CdSn3Cu2O6 [P4mm] | LDA | density of states within about 0.4 eV of the Fermi energy: 0.249 states/eV per atom | near-E_F spin polarization: -4.29 %
LaO4SrV [Aem2, #39] | PBE+U | mean atomic volume: 14.1 A^3/atom